Relaxed structures from a DFT study of Al on Ga's site at the As core of the 30° Shockley partial in GaAs (F-43m)

They can include metastable forms and reference structures, such as a clean host or a free molecule. Learned potentials proposed many of the starting structures, and made any amorphous part.

The defect in the dipole's cell (AlAs288Ga287, charge +2), relaxed in r2SCAN:
576
Lattice="21.4436 -19.6645 0.9696 20.3312 19.6645 -0.8532 0 0 16.0337" pbc="T T T"
As 12.494 9.407 -0.361
Ga 28.725 10.223 -0.289
As 17.194 6.134 -0.186
As 24.152 6.123 -0.155
Ga 19.514 6.941 -0.155
Ga 26.459 6.936 -0.206
As 19.487 9.396 -0.17
As 26.427 9.388 -0.214
Ga 14.827 10.213 -0.236
Ga 21.803 10.207 -0.165
As 14.855 12.675 -0.209
Ga 24.115 13.478 -0.159
As 21.914 2.852 -0.071
Ga 17.26 3.681 -0.118
Ga 24.221 3.67 -0.096
As 21.805 12.664 -0.131
Ga 17.184 13.486 -0.14
As 17.253 15.945 -0.051
As 24.138 15.934 -0.083
Ga 22.028 0.399 0.048
Ga 19.582 16.778 -0.029
As 12.969 -0.456 0.14
Ga 15.215 0.414 0.054
Ga 26.866 -2.86 0.24
Ga 12.988 -2.917 0.287
As 29.297 -6.937 0.403
As 31.644 -3.589 0.396
Ga 10.731 -6.305 0.468
Ga 31.625 -6.071 0.496
As 10.758 -3.896 0.473
As 8.393 -7.007 0.591
Ga 6.102 -2.899 0.713
Ga 33.998 -2.813 0.859
As 6.142 -0.425 0.854
Ga 3.905 0.447 0.963
As 41.227 -0.422 1.097
Ga 38.936 0.413 1.164
As 4.22 2.888 1.2
As 34.165 -0.371 1.288
Ga 6.582 3.69 1.26
As 6.639 6.147 1.368
Ga 34.492 3.746 1.506
As 34.531 6.188 1.541
Ga 8.986 6.933 1.554
Ga 11.329 10.252 1.617
As 11.428 2.806 1.679
As 32.194 2.989 1.68
As 13.687 6.13 1.72
Ga 29.912 6.995 1.674
As 29.893 9.434 1.693
As 9.582 -0.621 1.761
Ga 13.744 3.674 1.799
As 27.624 6.133 1.79
Ga 16.015 6.944 1.803
Ga 22.992 6.936 1.85
As 15.999 9.402 1.781
As 22.961 9.39 1.836
Ga 18.323 10.212 1.832
Ga 25.271 10.201 1.799
As 25.263 12.654 1.827
As 18.433 2.858 1.911
As 25.385 2.855 1.912
Ga 20.746 3.671 1.921
Ga 27.684 3.677 1.853
As 20.679 6.125 1.859
As 18.339 12.671 1.867
Ga 20.658 13.487 1.883
Ga 23.027 16.776 1.948
As 30.046 -0.413 1.956
Ga 25.524 0.401 2.012
As 20.711 15.946 1.969
As 16.278 -0.415 2.114
As 23.222 -0.419 2.051
Ga 11.767 0.393 2.076
Ga 18.576 0.408 2.071
As 18.732 -16.788 2.21
Ga 21.043 -15.954 2.172
As 21.047 -3.683 2.193
Ga 16.411 -2.868 2.218
Ga 23.361 -2.871 2.195
As 21.111 -13.5 2.254
Ga 16.502 -12.669 2.315
Ga 23.431 -12.681 2.262
As 16.507 -10.218 2.339
As 23.454 -10.224 2.292
Ga 18.816 -9.404 2.294
Ga 25.78 -9.412 2.335
As 18.794 -6.951 2.277
As 25.772 -6.955 2.309
Ga 21.107 -6.137 2.26
As 14.118 -3.704 2.306
As 28.055 -3.68 2.287
Ga 30.376 -2.825 2.324
Ga 14.158 -6.158 2.353
Ga 28.098 -6.137 2.381
Ga 9.557 -3.009 2.404
Ga 32.171 0.65 2.386
As 30.451 -10.257 2.485
Ga 11.879 -9.442 2.468
As 11.864 -6.999 2.494
As 32.794 -6.936 2.535
Ga 7.235 -6.201 2.61
As 7.251 -3.756 2.663
Ga 7.494 0.418 2.742
Ga 35.134 -6.153 2.753
As 35.191 -3.693 2.843
Ga 37.544 -2.892 2.929
As 2.835 -0.422 2.971
Ga 0.552 0.424 3.034
As 37.792 -0.437 3.149
Ga 35.506 0.365 3.256
As 7.796 2.831 3.255
As 35.619 2.854 3.465
Ga 10.173 3.587 3.608
As 10.164 6.073 3.593
Ga 33.383 6.988 3.564
As 12.494 9.405 3.648
Ga 31.089 3.845 3.693
As 31.054 6.259 3.682
Ga 12.492 6.93 3.699
Ga 28.738 10.223 3.716
As 14.927 2.855 3.846
As 28.845 2.858 3.845
As 17.188 6.127 3.824
Ga 26.466 6.947 3.799
As 19.488 9.396 3.838
As 26.433 9.399 3.793
Ga 14.825 10.218 3.773
Ga 21.806 10.21 3.843
As 14.846 12.683 3.803
Ga 24.13 13.487 3.848
As 21.918 2.855 3.935
Ga 17.253 3.671 3.895
Ga 24.222 3.67 3.91
As 24.16 6.125 3.852
Ga 19.51 6.938 3.855
As 21.816 12.669 3.876
Ga 17.176 13.487 3.873
As 24.182 15.948 3.922
Ga 22.064 0.402 4.045
Ga 28.918 0.377 3.982
As 17.235 15.946 3.969
Ga 19.561 16.776 3.985
As 19.768 -0.416 4.066
As 26.631 -0.423 4.06
Ga 15.057 0.41 4.088
As 22.186 -16.78 4.172
Ga 17.579 -15.962 4.228
Ga 24.515 -15.948 4.18
As 17.58 -3.689 4.219
As 24.535 -3.69 4.223
Ga 19.883 -2.869 4.188
As 12.733 -0.436 4.198
As 17.644 -13.504 4.304
As 24.588 -13.494 4.269
Ga 19.954 -12.681 4.265
Ga 26.921 -12.682 4.331
As 19.971 -10.224 4.296
Ga 22.288 -9.409 4.292
As 15.331 -6.963 4.342
As 22.271 -6.953 4.274
Ga 17.635 -6.142 4.282
Ga 24.592 -6.144 4.298
Ga 12.942 -2.885 4.299
Ga 26.855 -2.868 4.257
As 13.053 -10.241 4.44
As 26.954 -10.221 4.353
Ga 15.353 -9.412 4.354
As 29.301 -6.933 4.411
As 31.662 -3.586 4.401
Ga 29.288 -9.407 4.462
Ga 10.673 -6.142 4.485
Ga 31.631 -6.07 4.502
As 10.638 -3.662 4.497
As 8.385 -6.993 4.599
Ga 6.171 -2.9 4.715
As 6.417 -0.436 4.813
Ga 34.039 -2.85 4.853
Ga 4.093 0.421 4.934
Ga 32.255 0.646 4.87
As 41.155 -0.423 5.127
Ga 38.866 0.416 5.206
As 4.25 2.877 5.199
As 34.381 -0.436 5.284
Ga 6.599 3.681 5.256
As 6.649 6.141 5.365
Ga 34.512 3.751 5.484
As 34.539 6.191 5.55
As 32.231 2.971 5.644
Ga 8.989 6.931 5.558
Ga 11.329 10.254 5.625
As 11.385 2.787 5.713
As 13.676 6.114 5.733
Ga 29.906 7.004 5.712
As 29.892 9.441 5.713
Ga 13.723 3.651 5.815
Ga 27.675 3.682 5.831
As 27.619 6.138 5.798
Ga 16.007 6.935 5.812
As 15.996 9.395 5.787
As 22.96 9.388 5.844
Ga 18.322 10.207 5.838
Ga 25.269 10.197 5.808
As 25.257 12.648 5.842
As 18.438 2.858 5.916
As 25.378 2.855 5.921
Ga 20.75 3.671 5.928
As 20.681 6.125 5.865
Ga 22.993 6.934 5.855
As 18.342 12.666 5.871
Ga 20.661 13.486 5.886
Ga 23.034 16.782 5.941
As 30.245 -0.356 5.952
Ga 18.595 0.408 6.043
As 20.718 15.945 5.967
As 16.303 -0.42 6.061
As 23.195 -0.421 6.078
Ga 25.487 0.4 6.05
As 18.718 -16.786 6.223
Ga 21.033 -15.952 6.183
As 21.043 -3.684 6.208
Ga 16.413 -2.873 6.211
Ga 23.356 -2.873 6.208
As 21.106 -13.497 6.264
Ga 16.508 -12.665 6.321
Ga 23.426 -12.673 6.272
As 23.455 -10.217 6.301
Ga 18.817 -9.403 6.305
Ga 25.783 -9.405 6.345
As 18.792 -6.95 6.291
As 25.78 -6.946 6.317
Ga 14.163 -6.162 6.347
Ga 21.105 -6.139 6.273
As 14.12 -3.709 6.285
As 28.079 -3.66 6.292
Ga 30.405 -2.789 6.322
Ga 11.626 0.386 6.271
As 16.509 -10.216 6.351
Ga 11.879 -9.445 6.442
As 11.867 -7.003 6.436
Ga 28.109 -6.123 6.387
As 30.453 -10.258 6.491
As 32.791 -6.934 6.546
Ga 7.229 -6.213 6.628
Ga 9.525 -3.007 6.621
As 7.226 -3.772 6.709
Ga 35.129 -6.151 6.774
As 35.176 -3.69 6.879
As 2.874 -0.414 6.91
Ga 7.353 0.438 6.942
Ga 37.524 -2.88 6.951
Ga 0.584 0.425 6.99
As 37.708 -0.419 7.205
As 9.517 -0.614 7.252
Ga 35.41 0.44 7.344
As 7.759 2.857 7.284
As 35.601 2.899 7.485
Ga 10.149 3.606 7.63
As 10.155 6.085 7.605
Ga 33.375 6.993 7.571
Ga 31.091 3.727 7.68
As 31.073 6.179 7.681
Ga 12.488 6.934 7.708
As 12.494 9.407 7.656
Ga 28.725 10.223 7.728
As 28.818 2.882 7.843
As 17.194 6.134 7.831
Ga 26.459 6.936 7.811
As 19.487 9.396 7.847
As 26.427 9.388 7.803
Ga 14.828 10.213 7.78
As 14.855 12.676 7.808
Ga 29.004 0.437 7.916
As 14.947 2.853 7.852
As 21.914 2.852 7.946
Ga 17.26 3.682 7.899
Ga 24.221 3.67 7.921
As 24.152 6.123 7.862
Ga 19.514 6.941 7.862
Ga 21.803 10.207 7.852
As 21.805 12.664 7.886
Ga 17.185 13.486 7.876
Ga 24.115 13.478 7.858
As 24.138 15.934 7.933
As 26.703 -0.41 8.036
As 17.253 15.945 7.966
Ga 19.582 16.778 7.987
As 19.725 -0.414 8.084
Ga 15.214 0.414 8.071
Ga 22.028 0.399 8.065
As 22.194 -16.78 8.171
Ga 17.578 -15.957 8.244
Ga 24.524 -15.951 8.177
As 17.563 -3.684 8.23
As 24.545 -3.683 8.229
Ga 19.869 -2.867 8.197
As 12.969 -0.456 8.159
As 17.643 -13.5 8.315
As 24.591 -13.496 8.269
Ga 19.954 -12.679 8.277
Ga 26.926 -12.692 8.334
As 19.974 -10.223 8.305
Ga 22.291 -9.407 8.302
As 22.277 -6.951 8.282
Ga 17.623 -6.139 8.293
Ga 24.598 -6.139 8.305
Ga 12.988 -2.917 8.304
Ga 26.867 -2.86 8.257
As 13.032 -10.222 8.449
As 26.955 -10.228 8.359
Ga 15.341 -9.411 8.363
As 15.316 -6.959 8.354
As 29.297 -6.937 8.42
As 31.644 -3.589 8.413
Ga 29.288 -9.411 8.469
Ga 10.731 -6.305 8.485
Ga 31.625 -6.071 8.513
As 10.758 -3.896 8.49
As 8.393 -7.007 8.608
Ga 6.102 -2.899 8.73
Ga 33.998 -2.813 8.875
As 6.142 -0.425 8.871
Ga 3.905 0.447 8.979
As 41.227 -0.422 9.114
Ga 38.936 0.413 9.18
As 4.221 2.888 9.217
As 34.166 -0.371 9.305
Ga 6.584 3.691 9.28
As 6.639 6.147 9.386
Ga 34.492 3.746 9.523
As 34.531 6.188 9.558
Ga 8.984 6.931 9.575
Ga 11.329 10.253 9.634
As 11.426 2.81 9.697
As 32.194 2.989 9.697
As 13.688 6.131 9.737
Ga 29.912 6.995 9.69
As 29.893 9.434 9.709
As 9.582 -0.621 9.778
Ga 13.742 3.675 9.815
As 27.624 6.133 9.807
Ga 16.015 6.945 9.82
As 16 9.403 9.798
Ga 18.323 10.212 9.848
Ga 25.271 10.201 9.815
As 25.263 12.654 9.844
As 18.433 2.858 9.928
As 25.385 2.855 9.929
Ga 20.746 3.671 9.938
Ga 27.684 3.677 9.87
As 20.679 6.125 9.876
Ga 22.992 6.936 9.867
As 22.961 9.39 9.853
As 18.339 12.671 9.884
Ga 20.658 13.487 9.9
As 30.046 -0.413 9.973
Ga 25.524 0.401 10.029
As 20.711 15.946 9.986
Ga 23.027 16.776 9.965
As 16.277 -0.414 10.132
As 23.222 -0.419 10.067
Ga 11.765 0.398 10.092
Ga 18.576 0.408 10.088
As 18.732 -16.788 10.226
Ga 21.043 -15.954 10.188
As 21.047 -3.683 10.21
Ga 16.411 -2.868 10.235
Ga 23.361 -2.871 10.212
As 21.111 -13.5 10.271
Ga 16.502 -12.668 10.331
Ga 23.431 -12.681 10.278
As 23.454 -10.224 10.309
Ga 18.816 -9.404 10.31
As 18.794 -6.951 10.293
As 25.772 -6.955 10.326
Ga 21.107 -6.137 10.277
As 14.118 -3.704 10.323
As 28.056 -3.68 10.304
Ga 30.376 -2.825 10.341
As 16.507 -10.218 10.355
Ga 25.78 -9.413 10.352
Ga 14.158 -6.158 10.37
Ga 28.098 -6.137 10.398
Ga 9.557 -3.009 10.421
Ga 32.171 0.65 10.403
As 30.451 -10.257 10.501
Ga 11.879 -9.442 10.484
As 11.864 -6.999 10.511
As 32.794 -6.935 10.552
Ga 7.235 -6.2 10.626
As 7.251 -3.755 10.68
Ga 35.134 -6.153 10.77
Ga 7.495 0.418 10.759
As 35.191 -3.693 10.86
Ga 37.544 -2.892 10.946
As 2.835 -0.423 10.987
Ga 0.551 0.424 11.051
As 37.792 -0.437 11.166
Ga 35.506 0.365 11.273
As 7.797 2.83 11.273
As 35.619 2.854 11.482
Ga 10.173 3.588 11.625
As 10.164 6.073 11.611
Ga 33.383 6.988 11.581
Ga 31.089 3.845 11.71
As 31.054 6.259 11.699
Ga 12.492 6.931 11.716
As 12.494 9.406 11.665
Ga 28.738 10.223 11.733
As 17.188 6.127 11.841
Ga 26.466 6.947 11.816
As 26.433 9.399 11.81
Ga 14.825 10.218 11.79
As 14.846 12.683 11.819
As 14.927 2.855 11.862
As 28.845 2.858 11.862
Ga 17.252 3.671 11.912
Ga 24.222 3.67 11.927
As 24.16 6.125 11.869
Ga 19.51 6.938 11.872
As 19.488 9.396 11.855
Ga 21.806 10.21 11.86
As 21.816 12.669 11.892
Ga 17.176 13.487 11.89
Ga 24.13 13.487 11.865
As 24.182 15.948 11.939
Ga 28.918 0.377 11.999
As 21.918 2.855 11.952
As 17.235 15.946 11.986
Ga 19.561 16.776 12.002
As 19.768 -0.416 12.082
As 26.631 -0.423 12.077
Ga 15.056 0.41 12.105
Ga 22.063 0.402 12.062
As 22.185 -16.78 12.188
Ga 17.579 -15.962 12.245
Ga 24.514 -15.948 12.196
As 17.58 -3.688 12.236
As 24.535 -3.69 12.24
Ga 19.883 -2.869 12.205
As 12.732 -0.436 12.214
As 17.644 -13.504 12.32
As 24.587 -13.494 12.286
Ga 19.954 -12.681 12.282
Ga 26.921 -12.682 12.349
As 19.971 -10.224 12.312
Ga 22.288 -9.409 12.309
As 22.271 -6.953 12.291
Ga 17.635 -6.142 12.299
Ga 24.592 -6.144 12.315
Ga 12.941 -2.885 12.316
Ga 26.855 -2.868 12.274
As 26.954 -10.221 12.37
Ga 15.353 -9.412 12.371
As 15.331 -6.963 12.359
As 29.301 -6.934 12.428
As 31.662 -3.586 12.418
As 13.053 -10.241 12.457
Ga 29.288 -9.407 12.479
Ga 10.673 -6.142 12.502
Ga 31.631 -6.07 12.519
As 10.638 -3.662 12.513
As 8.384 -6.993 12.616
Ga 6.171 -2.9 12.732
As 6.416 -0.436 12.829
Ga 34.039 -2.85 12.87
Ga 32.255 0.646 12.887
Ga 4.092 0.42 12.95
As 41.155 -0.423 13.143
Ga 38.866 0.416 13.223
As 4.248 2.876 13.214
As 34.381 -0.436 13.301
Ga 6.595 3.68 13.272
As 6.649 6.14 13.382
Ga 34.513 3.752 13.501
As 34.539 6.191 13.567
Ga 8.99 6.932 13.577
Ga 11.329 10.254 13.642
As 11.384 2.793 13.733
As 32.231 2.971 13.661
Ga 29.906 7.004 13.729
As 29.892 9.441 13.73
Ga 13.723 3.651 13.831
Ga 27.675 3.682 13.848
As 13.676 6.115 13.751
As 27.619 6.138 13.815
Ga 16.006 6.935 13.829
As 15.996 9.396 13.804
Ga 25.269 10.197 13.825
As 18.438 2.858 13.933
As 25.378 2.855 13.938
Ga 20.75 3.671 13.945
As 20.681 6.125 13.882
Ga 22.993 6.934 13.872
As 22.96 9.388 13.86
Ga 18.322 10.207 13.855
As 25.257 12.648 13.859
As 18.342 12.666 13.888
Ga 20.661 13.486 13.903
As 30.245 -0.356 13.969
As 20.718 15.945 13.984
Ga 23.034 16.782 13.958
As 16.303 -0.42 14.078
As 23.195 -0.421 14.094
Ga 18.595 0.408 14.06
Ga 25.487 0.4 14.067
As 18.718 -16.786 14.24
Ga 21.033 -15.952 14.2
As 21.043 -3.684 14.224
Ga 16.413 -2.873 14.228
Ga 23.356 -2.873 14.225
As 21.106 -13.497 14.281
Ga 16.508 -12.666 14.338
Ga 23.426 -12.673 14.288
As 23.455 -10.217 14.317
Ga 18.817 -9.403 14.322
As 18.792 -6.95 14.308
As 25.78 -6.946 14.334
Ga 21.105 -6.139 14.29
As 14.12 -3.709 14.301
As 28.079 -3.66 14.309
Ga 30.405 -2.789 14.339
Ga 11.628 0.39 14.285
As 16.509 -10.216 14.368
Ga 25.783 -9.405 14.362
Ga 14.163 -6.162 14.364
Ga 28.109 -6.123 14.404
As 30.452 -10.258 14.507
Ga 11.879 -9.445 14.459
As 11.867 -7.003 14.452
As 32.791 -6.934 14.563
Ga 7.229 -6.213 14.645
Ga 9.525 -3.007 14.638
As 7.226 -3.772 14.726
Ga 35.129 -6.151 14.79
As 35.176 -3.69 14.896
As 2.874 -0.415 14.927
Ga 37.524 -2.88 14.968
Ga 0.584 0.424 15.007
Ga 7.351 0.436 14.959
As 37.708 -0.419 15.222
As 9.517 -0.614 15.267
As 7.76 2.855 15.296
Ga 35.41 0.44 15.361
As 35.601 2.899 15.502
As 10.155 6.076 15.621
Ga 33.375 6.993 15.588
Al 10.145 3.597 15.656
Ga 31.091 3.727 15.697
As 31.073 6.179 15.698
Ga 12.485 6.934 15.724
Ga 29.004 0.437 15.933
As 14.947 2.853 15.869
As 28.818 2.882 15.86
As 19.725 -0.414 16.1
As 26.703 -0.41 16.053
As 22.194 -16.781 16.188
Ga 24.523 -15.951 16.194
As 17.563 -3.684 16.247
As 24.545 -3.683 16.246
Ga 19.869 -2.867 16.214
Ga 17.579 -15.957 16.261
As 17.643 -13.5 16.332
As 24.591 -13.496 16.286
Ga 19.954 -12.68 16.293
As 19.974 -10.223 16.322
Ga 22.291 -9.407 16.319
As 22.277 -6.951 16.299
Ga 17.623 -6.139 16.309
Ga 24.598 -6.139 16.322
Ga 26.926 -12.692 16.35
As 26.955 -10.228 16.376
Ga 15.341 -9.411 16.38
As 15.315 -6.959 16.37
As 13.032 -10.222 16.466
Ga 29.288 -9.411 16.485
